Calculated properties

| Formula | Symmetry | Case | Method | Remark | Result |
|---|---|---|---|---|---|
| RhAl | Pm-3m | indium impurity atoms dissolved, chemical potentials bounded by the elemental phases or spontaneous vacancy formation, competing compounds not considered | PBEsol on r2SCAN geometries | the same calculation in r2SCAN missed its lab check | Rh-rich equilibrium activation enthalpy of diffusion via V_Al, with its most stable site as the zero of energy 2.07 eV; activation energy for Al-vacancy-mediated diffusion at equilibrium under Al-rich conditions, referenced to the most stable site 4.00 eV |
| the gas-phase abstraction Cu(Me-amd) + OH → Cu(CH3NC(CH2)NCH3) + H2O | - | Me-amd: N,N'-dimethylacetamidinate | ωB97X-D3(BJ) | - | partial atomic charge (Hirshfeld) on Cu in product 1 0.38 e; r(O–H) for the bond formed in the second product 0.96 Å; Mayer bond index for the O-H bond formed in the second product 1.00; Hirshfeld charge on O in the second product -0.33 e |
| bare GaAs(110) following hydrogen adsorption, 11.8 × 10¹⁴ cm⁻² H added | - | 1.35 nm² surface cell | r2SCAN+rVV10 | a rebuilt layer, which a real surface needn't reach | pre-modification mean Bader charge of surface As that becomes bonded to 1 added H -0.66 e; mean net atomic charge (Bader) after modification, surface As with 1 added H neighbours -0.32 e; pre-modification average As–Ga back-bond distance (bonds that remain unbroken) at surface As sites that bind 1 added H 2.440 Å; mean d(As–Ga) of intact back bonds, post-modification, surface As with 1 added H 2.462 Å |
| single interstitial Pt atom in a-InGaZnO4 | - | defect charge +2, EF at mid-gap, mean over cells (lowest-energy site in each) | r2SCAN+rVV10 on r2SCAN geometries | not checked against measurements; a learned potential made the glass | heat of solution relative to bulk Pt 0.07 eV; solution energy referenced to the isolated Pt atom -6.04 eV |
| reactant complex of the gas-phase protolysis TiCpCl3 + HCOOH → Ti(HCOO)Cl3 + CpH | - | singlet state | ωB97X-D3(BJ) | - | entropy change from the isolated reactants at 298 K and 1 bar -162.2 J/(mol K); total Hirshfeld charge of the reactant 1 fragment 0.02 e |
| gaseous LaCl2(SH) | - | name: dichloro(sulfanyl)lanthanum | binary-encounter-Bethe (BEB) theory on G0W0 levels//ωB97X-D3(BJ) | not checked against measurements | peak value of the total electron ionisation cross-section Q_ion 17.0 Å²; peak position of the electron-impact ionization cross section 64 eV |
| third activated complex of the reaction in which H3PO4 splits the gallium–antimony bond of Ga(OH)2(H2O)-SbH2 (a cluster mimicking GaSb) in aqueous solution | - | 3 further explicit waters, etchant at 1 mol/L, a path on which the metal first binds the new group; at this point: Ga-Sb breaks | ωB97M-V/SMD//B3LYP-D4 | the vibrations don't confirm a saddle | Ga-Sb Wiberg bond order (bond to the leaving group) 0.26 |
| Si–O bond cleavage in Si(OH)3-OH via acid hydrolysis with H3O⁺ in water | - | 2 additional explicit H₂O, etchant at 1 mol L⁻¹, associative reaction path | ωB97M-V/C-PCM//B3LYP-D4 | this method missed its lab check; probably too high, as the hydronium must stay beside the bond | ΔG of the reactant complex vs. separated reactants (25 °C) 27.5 kJ mol⁻¹; first transition-state free energy referenced to the reactants at infinite separation (silicon–oxygen bond formation, 25 °C) 47.4 kJ mol⁻¹; Gibbs free energy of the intermediate (adduct) relative to the separated reactants at 25 °C 46.8 kJ mol⁻¹; free energy of the second transition state (Si–O bond breaking and hydrogen transfer) with respect to the isolated reactants at 25 °C 53.8 kJ mol⁻¹; ΔG of the product complex vs. separated reactants (25 °C) 27.3 kJ mol⁻¹ |
| germanium-doped AlAs (F-43m) with a dopant concentration of 6.8×10²⁰ atoms/cm³ (3.12% of the arsenic replaced) | - | periodically doped with neutral impurities, r2SCAN cell parameters from before doping, excluding SOC | DFT-r2SCAN | not checked against measurements | energy of the VBM above the Fermi level for the undoped host at the same hole concentration, assuming rigid bands 0.144 eV; density of states at EF with the host bands unperturbed and EF shifted to give the same hole concentration 7e+21 per eV per cm³ |
| GaS monolayer, free-standing, with one top-side S point vacancy and one Ca atom | - | - | rev-vdW-DF2 on r2SCAN+rVV10 geometries | the same calculation in r2SCAN+rVV10 missed its lab check; a lower state that displaces an atom of the sheet isn't counted | adsorption energy at the most stable site, relative to the isolated atom (positive = bound) 2.49 eV; most favorable site energy, adatom on the perfect sheet as reference -0.91 eV |
| gas-phase dissociation YH(NEtMe)2 → YH(NEtMe) + NEtMe | - | - | PBE0-D3(BJ)//ωB97X-D3(BJ) | not checked against measurements | BDE(0 K) 3.53 eV |
| TiSi2(001) (Strukturbericht C54, clean surface) | - | surface Si atom (bonded to 2 Si and 3 Ti, and to C of the adsorbate; 0.1 Å below the adsorbate-free surface's top heavy atom) beside intact adsorbed CH2, surface coverage 0.64 nm⁻² | PBEsol ΔSCF on r2SCAN+rVV10 geometries | its lab check passed, but had no case like this; the thin slab distorts; the surface is metastable, as it has a lower form | BE(Si 2p3/2) relative to the Fermi edge with single-line experimental calibration 99.58 eV; Si 2p3/2 BE shift from the substrate signal 0.43 eV |
| SiF(OCH3)3 + CH3OH → Si(OCH3)4 + HF (gas-phase protonolysis) | - | - | PBE0-D3(BJ)//ωB97X-D3(BJ) | - | reaction enthalpy ΔHr (298 K) 35.8 kJ mol⁻¹ |
| hexagonal 2H-MoS2 (P63/mmc) with Mo sites 4.17% occupied by Sn (7.7×10²⁰ dopants/cm³) | - | bulk layered crystal, periodic neutral dopants, undoped r2SCAN+rVV10 lattice, site symmetry mm2, no SOC | HSE06 on r2SCAN+rVV10 geometries | not checked against measurements; another form is close in energy, and other methods may prefer it; the valence band edge is ill-defined | calculated mean in-gap impurity-band position ⟨EIB⟩ − E_VBM (minority spin) 0.56 eV; calculated low-energy edge of the spin-minority impurity band (IB) in the forbidden gap, measured from the VB top 0.39 eV; calculated upper edge of the minority-spin impurity band in the gap, measured from the valence band maximum 0.75 eV; occupancy of the minority-spin in-gap impurity band 0.0 %; Sn character of the minority-spin in-gap impurity band 3 %; combined contribution of the sites adjacent to the Sn dopant to the spin-minority defect band in the gap 7 % |
| an α-In2Se3-type monolayer of Al2S2Se (S-Al-S-Al-Se from the bottom) | - | relaxed from a polar start, fourfold metal below and sixfold above | HSE06 on r2SCAN+rVV10 geometries | not checked against measurements | 2D polarization Pz (+z upward, normal to the layers) -19.39 pC/m; change in electrostatic potential from the vacuum below to the vacuum above -2.190 V |
| surface reaction N2H4* + CH3O* ⟶ CH3OH* + NH2NH* on the Hf/N-terminated HfN(100) slab | - | - | harmonic transition-state theory on rev-vdW-DF2 | this method missed its lab check on barriers; a lower minimum lies just before the saddle | log10 of the forward rate constant in s⁻¹ at 200 °C, per site at unit coverages 5.3; log10 of the forward rate constant in s⁻¹ at 300 °C, per site at unit coverages 6.5; log10 of the forward rate constant in s⁻¹ at 400 °C, per site at unit coverages 7.4 |
| SiH2Cl2* → SiHCl2* + H* on Si-terminated CoSi2(111) with 3.4 EtCp nm⁻² preadsorbed | - | surface cell area 1.49 nm² | harmonic transition-state theory on RPBE//rev-vdW-DF2 | the layer has a lower arrangement that the search missed; the barrier may be too high, as the path starts above the reactants' lowest state; DFT didn't follow the whole path | log10(sr) at 300 °C, with sr the reactive sticking coefficient without blocking by the layer -14.2 |
| SiH2I2 adspecies on the Si termination of Mo5Si3(110) | - | - | optB88-vdW//rev-vdW-DF2 | the same calculation in rev-vdW-DF2 missed its lab check on binding energies; some starts fell apart, so it may be short-lived | harmonic Gibbs free energy of adsorption at 10 Pa and 200 °C -0.62 eV; harmonic Gibbs free energy of adsorption at 10 Pa and 300 °C -0.35 eV; harmonic Gibbs free energy of adsorption at 10 Pa and 400 °C -0.08 eV |
| a bilayer of ZrSSe (S-Zr-Se from the bottom) on HfSe2 in AbC CbA stacking | - | sites lettered from the bottom, anions in capitals, strained to a common lattice | optB86b-vdW | not checked against measurements | electrostatic potential jump from the vacuum below to the vacuum above -109.4 mV |
| diamond (C) | - | Co substitutional (Co_C), spin state with total moment 2 μB for defect charge -1 and 3 μB for defect charge -2 | HISS | such values missed their lab check | photoluminescence linewidth at 0 K for recombination of a conduction-band electron with the defect in charge state -1 0.29 eV; emission bandwidth at 0 K for hole capture by a center of charge -2 0.27 eV |
| a-GaZnO (Ga:Zn = 5:1) | - | Ga atom (bonded to 4 O and 1 H; to 5 O without the defect; 1.74 Å from the defect) at an O vacancy holding two H (charge 0; as two H on metals; the missing O was bonded to 3 Ga; nearest metals Ga at 1.7 Å, Ga at 1.9 Å, Ga at 2.1 Å, Zn at 2.9 Å and Ga at 3.0 Å) | DFT-r2SCAN | such values missed their lab check; a learned potential made the glass; the sign means little, as η is near 1 | ⁷¹Ga QCC (C_Q) 20.8 MHz; asymmetry ηQ of the quadrupole coupling tensor 0.93 |
| the gas-phase reaction MoH2Cp2 + SiH(OSiH3)3 → MoH(Si(OSiH3)3)Cp2 + H2 | - | second reactant: a molecular model of a hydride; surface modeled: silica | transition-state theory with Eckart tunneling on PBE0-D3(BJ)//ωB97X-D3(BJ) | not checked against measurements | log₁₀[k∞(100 °C)/(cm³ molec⁻¹ s⁻¹)] -38.8; log₁₀[k∞(200 °C)/(cm³ molec⁻¹ s⁻¹)] -33.7; log₁₀[k∞(300 °C)/(cm³ molec⁻¹ s⁻¹)] -30.4; log₁₀[k∞(400 °C)/(cm³ molec⁻¹ s⁻¹)] -27.9 |
| Ir | Fm-3m | randomly placed F atoms on Ir sites, 2.9 per 100 lattice sites, atoms at rest, averaged over directions | r2SCAN + Kubo-Greenwood on PBEsol geometries | many defects may have changed form on relaxing; not fully relaxed | ρ0 14.5 μΩ cm; specific residual resistivity of the defects ρ0/c 5.0 μΩ cm per % of sites |
| zircon (ZrSiO4) | - | interstitial Ni diffusion, path: the lowest for long-range travel along one line, charge +2 | DFT-r2SCAN | the supercell may bias an open shell's anisotropy; not checked against measurements | ΔP_min, lowest principal value of the transition-state elastic dipole tensor less the orientational average of the ground-state one (P > 0 for expansion) -1.0 eV; intermediate principal value of the saddle-point elastic dipole tensor relative to the orientation-averaged ground state (positive = expansive) 3.3 eV; maximum eigenvalue of the elastic dipole difference P_saddle − ⟨Pgs⟩, with ⟨ ⟩ the average over orientations (positive = expansive) 6.6 eV |
| (101) surface of α-cristobalite SiO2 with 4.9 Q³ silanols/nm² | - | band of the rock of CH2 bonded to C and N (mixed with the rock of CH3 bonded to C; the higher in wavenumber of 2 such; one mode per cell) at the reacting site after the step O-SiMe3* + SiH2(NEt2)2 → O-SiH2(NEt2)* + SiMe3(NEt2) (earlier: SiMe3(NMe2) binds at O-H and loses NMe2 as HNMe2), cell area 1.6 nm² | rev-vdW-DF2 | such values missed their lab check in r2SCAN+rVV10; the product may have lower forms | harmonic frequency 1182 1/cm |
| AlH3(N(CH3)3) on Mo(110) with 14.3 Al nm⁻² preadsorbed | - | surface cell area 1.12 nm² | rev-vdW-DF2 | - | Δφ on adsorption -1.88 eV; highest adsorbate normal-mode frequency (harmonic approximation) 3043 1/cm |
| rutile TiO2 with 2 Zn for Ti and 4 Sb for Ti in 12 formula units | - | lowest arrangement found, stress-free, space group Cmmm, the ideal rutile cell's axes a ≤ b, single domain at 0 K and fixed strain | r2SCAN+rVV10 with PBEsol's Born charges and ε∞ | this method missed its lab check; undoped rutile TiO2 comes out much too soft | lowest principal static dielectric constant 18.9; intermediate principal static dielectric constant 26.2; highest principal value of the static permittivity tensor 38.7 |
| exit-channel complex of the gas-phase protolysis Nb(N(CH3)2)5 + HI ⟶ Nb(N(CH3)2)4I + HN(CH3)2 | - | singlet state | PBE0-D3(BJ)//ωB97X-D3(BJ) | not checked against measurements | enthalpy minus the summed enthalpies of the isolated reactants, all at 298 K -142.5 kJ mol⁻¹ |
| single interstitial P atom in a-Ta4N5 | - | relaxation started from the biggest holes in the network, averaged over sites | DFT-r2SCAN | this method missed its lab check; a learned potential made the glass; some hops don't start from their lowest state; some hops end in hardly any well; an estimate, as the glass settled further at some sites; single hops understate the barrier to diffusion | transition-state solution energy for the easiest hop, relative to bulk phosphorus 1.98 eV |
| bare Pt(111) | - | Si atom (in SiH3; bonded to 3 H, and to Pt of the surface) of the adsorbed product of the step SiH4 → SiH3* + H*, coverage 0.94 per nm² | r2SCAN ΔSCF on r2SCAN+rVV10 geometries | its lab check passed, but had no case like this; the program warned about the relaxation's electronic state; the product may have lower forms | BE(Si 2p3/2) relative to the Fermi edge with single-line experimental calibration 98.99 eV |
| BN | F-43m | interstitial Mg at the perfect screw dislocation, 1/2⟨110⟩ Burgers vector, ⟨110⟩ line direction, most stable core configuration found, defect spacing 10.2 Å along the line | HSE06 on r2SCAN geometries | not checked against measurements | stable q (core site, EF − EV = Eg/2) 0.00 e; thermodynamically stable defect charge state in bulk, midgap Fermi level 2 e; +1/0 charge-state transition energy at the dislocation core, referenced to the bulk valence band edge 2.37 eV; 0/-1 charge-state transition energy at the dislocation core, referenced to the bulk valence band edge 3.77 eV; -1/-2 charge-state transition energy at the dislocation core, referenced to the bulk valence band edge 3.79 eV; ε(+2/0) − E_VBM in the bulk 2.90 eV |
| ZrN | Fm-3m | shear plane (110), shear direction [1-10], constant isotropic confining pressure 8 GPa, all other stresses relaxed, stress and strain zeroed after pressurization | RPBE | - | true shear stress at a shear strain of 1.4% 3.07 GPa; true shear stress at a shear strain of 3.5% 7.72 GPa; true shear stress at a shear strain of 7% 15.3 GPa; true shear stress at a shear strain of 10.5% 21.7 GPa |